compound  case  functional  remark  shortest pseudocubic lattice parameter [Å]  intermediate pseudo-cubic cell parameter [Å]  longest pseudocubic lattice constant [Å]
C-doped t-Hf0.5Zr0.5O2 (P42/nmc, 6.25% C on cation sites)  unstressed, disorder represented by a single Hf15Zr15C2O64 quasirandom cell  HSE  not checked against measurements; the tetragonal cell is distorted, and is tetragonal only on average  5.089  5.095  5.193
P21/c monoclinic phase of HfO2 with Lu dopants at 18.8% of cation sites and charge-neutralizing O vacancies at 4.69% of sites  unstressed, disorder represented by a single Hf26Lu6O61 quasirandom cell  r²SCAN  not checked against measurements  5.174  5.191  5.324
monoclinic (P21/c) Hf0.5Zr0.5O2 with Y on 6.25% of the cation sites and compensating vacancies on 1.56% of the O sites  clamped to the polar phase's (111) plane at +1% biaxial strain, in its own lowest orientation, one quasi-random Hf15Zr15Y2O63 cell  GGA-PBEsol  not checked against measurements; the monoclinic phase is strongly distorted  5.103  5.198  5.409
yttrium-doped ZrO2 in the polar Pca2_1 phase, Y on 6.25% of cation sites with compensating V_O on 1.56% of O sites  polar-phase (001) in-plane lattice, ε∥ = -1%, this phase in its lowest-energy epitaxial orientation, single quasirandom Zr30Y2O63 supercell  GGA-PBEsol  not checked against measurements  5.015  5.134  5.213
P42/nmc tetragonal Hf0.5Zr0.5O2, Gd on 6.25% of cation sites, compensating O vacancies on 1.56% of O sites  polar-phase (111) in-plane lattice, ε∥ = -3%, this phase in its lowest-energy epitaxial orientation, single quasirandom Hf15Zr15Gd2O63 supercell  r²SCAN+rVV10  not checked against measurements; the tetragonal cell is distorted, and is tetragonal only on average  5.110  5.120  5.211
strontium-doped HfO2 in the polar Pca2_1 phase, Sr on 3.12% of cation sites with compensating V_O on 1.56% of O sites  polar-phase (111) in-plane lattice, ε∥ = 0%, this phase in its lowest-energy epitaxial orientation, single quasirandom Hf31SrO63 supercell  GGA-PBEsol  not checked against measurements  5.024  5.065  5.240
oxygen-deficient antipolar Pbca Hf0.5Zr0.5O2 with cation fractions of 6.25% Al and 6.25% Y compensated by vacancies at 3.12% of the oxygen positions  unstressed, disorder represented by a single Hf14Zr14Al2Y2O62 quasirandom cell  r²SCAN  not checked against measurements  5.045  5.078  5.228
monoclinic (P21/c) ZrO2  clamped to the polar phase's (101) plane at +2% biaxial strain, in its own lowest orientation  r²SCAN+rVV10  not checked against measurements  5.038  5.121  5.162
P42/nmc HfO2 containing 6.25 cation% Y, compensating O vacancies on 1.56% and further uncompensated O vacancies on 3.12% of the O sites  unstressed, disorder represented by a single Hf30Y2O61 quasirandom cell  DFT-LDA  not checked against measurements  5.018  5.020  5.083
t-phase (P42/nmc) HfO2 with Ta dopants on 12.5% and compensating vacancies on 3.12% of the cation sublattice  unstressed, disorder represented by a single Hf27Ta4O64 quasirandom cell  HSE  not checked against measurements; the tetragonal cell is distorted, and is tetragonal only on average  5.048  5.066  5.207
P21/c monoclinic HfO2 with 12.5% Y and 6.25% Ge cation-site substitution and 3.12% compensating O-site vacancies  unstressed, disorder represented by a single Hf26Y4Ge2O62 quasirandom cell  r²SCAN  not checked against measurements  5.168  5.174  5.313
P21/c monoclinic Hf0.5Zr0.5O2 with 6.25% Al and 6.25% Gd cation-site substitution and 3.12% compensating O-site vacancies  unstressed, disorder represented by a single Hf14Zr14Al2Gd2O62 quasirandom cell  r²SCAN  not checked against measurements; a more distorted form of the stress-free monoclinic phase is lower  5.177  5.179  5.321
antipolar orthorhombic (Pbca) HfO2 with Y on 3.12% of the cation sites and F on 1.56% of the anion sites  stress-free, one quasi-random Hf31YO63F cell  r²SCAN+rVV10  not checked against measurements  5.002  5.061  5.227
orthorhombic antipolar HfO2 (space group No. 61, Pbca) containing titanium on 6.25% of its cation sites  polar-phase (001) in-plane lattice, ε∥ = +3%, this phase in its lowest-energy epitaxial orientation, single quasirandom Hf30Ti2O64 supercell  GGA-PBEsol  not checked against measurements  4.856  5.148  5.375
tetragonal (P42/nmc) Hf0.5Zr0.5O2 with Al on 3.12% of the cation sites, Ga on 3.12% of the cation sites and compensating vacancies on 1.56% of the O sites  stress-free, one quasi-random Hf15Zr15AlGaO63 cell  HSE  not checked against measurements; the tetragonal cell is distorted, and is tetragonal only on average  5.059  5.064  5.189
antipolar orthorhombic (Pbca) ZrO2 with Ca on 3.12% of the cation sites and compensating vacancies on 1.56% of the O sites  clamped to the polar phase's (001) plane at +3% biaxial strain, in its own lowest orientation, one quasi-random Zr31CaO63 cell  DFT-LDA  not checked against measurements  4.867  5.171  5.370
polar orthorhombic (Pca21) Hf0.5Zr0.5O2 with Ca on 3.12% of the cation sites and compensating vacancies on 1.56% of the O sites  clamped to the polar phase's (111) plane at -3% biaxial strain, in its own lowest orientation, one quasi-random Zr16Hf15CaO63 cell  r²SCAN  not checked against measurements  5.023  5.047  5.200
polar orthorhombic (Pca21) Hf0.5Zr0.5O2  polar-phase (111) in-plane lattice, ε∥ = 0%, this phase in its lowest-energy epitaxial orientation, single quasirandom Hf16Zr16O64 supercell  r²SCAN  not checked against measurements  5.052  5.078  5.265
Pca2₁ ZrO2 with 6.25% Si on the cation sites  polar-phase (001) in-plane lattice, ε∥ = +1%, this phase in its lowest-energy epitaxial orientation, single quasirandom Zr30Si2O64 supercell  DFT-LDA  not checked against measurements; the best-oriented polar phase is strongly distorted  4.969  5.054  5.289
tetragonal (P42/nmc) Hf0.5Zr0.5O2 with Zn on 3.12% of the cation sites and compensating vacancies on 1.56% of the O sites  clamped to the polar phase's (111) plane at -2% biaxial strain, in its own lowest orientation, one quasi-random Zr16Hf15ZnO63 cell  r²SCAN+rVV10  not checked against measurements; the tetragonal cell is distorted, and is tetragonal only on average  5.070  5.082  5.221
P21/c monoclinic ZrO2 with 3.12% Y and 3.12% Sc cation-site substitution and 1.56% compensating O-site vacancies  unstressed, disorder represented by a single Zr30YScO63 quasirandom cell  r²SCAN+rVV10  not checked against measurements  5.145  5.232  5.296
Pbcn-phase HfO2 with Sn substituting 18.8% of the cations  unstressed, disorder represented by a single Hf26Sn6O64 quasirandom cell  r²SCAN  not checked against measurements  4.885  5.219  5.734
P42/nmc tetragonal ZrO2, Y on 12.5% of cation sites, compensating O vacancies on 3.12% of O sites  polar-phase (001) in-plane lattice, ε∥ = +2%, this phase in its lowest-energy epitaxial orientation, single quasirandom Zr28Y4O62 supercell  DFT-LDA  not checked against measurements; the tetragonal cell is distorted, and is tetragonal only on average  5.019  5.157  5.324
P42/nmc tetragonal HfO2, Sr on 6.25% of cation sites, compensating O vacancies on 3.12% of O sites  polar-phase (111) in-plane lattice, ε∥ = 0%, this phase in its lowest-energy epitaxial orientation, single quasirandom Hf30Sr2O62 supercell  r²SCAN+rVV10  not checked against measurements; the tetragonal cell is distorted, and is tetragonal only on average  5.097  5.123  5.156
P42/nmc tetragonal ZrO2, Ga on 6.25% of cation sites, compensating O vacancies on 1.56% of O sites  polar-phase (001) in-plane lattice, ε∥ = +1%, this phase in its lowest-energy epitaxial orientation, single quasirandom Zr30Ga2O63 supercell  GGA-PBEsol  not checked against measurements; the tetragonal cell is distorted, and is tetragonal only on average  5.091  5.148  5.300
tetragonal polymorph of ZrO2 (P42/nmc) with 6.25% of its cation sites taken by In and 6.25% by Nb  unstressed, disorder represented by a single Zr28In2Nb2O64 quasirandom cell  r²SCAN  not checked against measurements  5.090  5.094  5.251
P42/nmc-phase ZrO2 whose cation sites are 12.5% Al and whose anion sites are 6.25% F  unstressed, disorder represented by a single Zr28Al4O60F4 quasirandom cell  DFT-LDA  not checked against measurements  4.991  5.025  5.135
polar orthorhombic (Pca21) Hf0.5Zr0.5O2 with Ce on 6.25% of the cation sites  clamped to the polar phase's (001) plane at -1% biaxial strain, in its own lowest orientation, one quasi-random Hf15Zr15Ce2O64 cell  r²SCAN+rVV10  not checked against measurements  5.016  5.126  5.218
Ti-doped t-ZrO2 (P42/nmc, 12.5% Ti on cation sites)  polar-phase (111) in-plane lattice, ε∥ = 0%, this phase in its lowest-energy epitaxial orientation, single quasirandom Zr28Ti4O64 supercell  DFT-LDA  not checked against measurements  5.004  5.014  5.159
orthorhombic Pbcn (non-polar) Hf0.5Zr0.5O2 doped with W at a 6.25% cation-site fraction, charge balanced by cation vacancies at a 3.12% cation-site fraction  unstressed, disorder represented by a single Zr15Hf14W2O64 quasirandom cell  GGA-PBEsol  not checked against measurements  4.971  5.149  5.574
monoclinic (P21/c) Hf0.5Zr0.5O2 with Al on 18.8% of the cation sites and compensating vacancies on 4.69% of the O sites  stress-free, one quasi-random Hf13Zr13Al6O61 cell  DFT-LDA  not checked against measurements  4.993  5.082  5.149
Y-doped tetragonal HfO2 (P42/nmc, 6.25% cation substitution, 1.56% of O sites vacant for charge compensation) with dopants sequentially filling adjacent cation planes perpendicular to the b axis of the polar phase  relaxed lattice, Hf30Y2O63 simulation cell  r²SCAN+rVV10  the tetragonal cell is distorted, and is tetragonal only on average  5.075  5.081  5.161